Simulation summary

Within HSE12s, NiCu2Al2 (space group R3m) is found to have a DOS within ~0.4 eV of EF of 0.307 states/eV per atom.
Within r²SCAN, the point defect Cl_Te in TeZr7 (space group Fm-3m, No. 225) (substitution level 1/4) is found to have a substitution energy E_sub of 1.9 eV.
Within AM05, Lu4NO3 (space group Pm-3m, No. 221) is found to have a DOS within ~0.4 eV of EF of 0.310 states/eV per atom.
the Ag4Au3Mg2 (100) surface (space group C2/m, No. 12) (8.7 Å thin film) was studied in r2SCAN+SOC, where its work function equals 4.0 eV.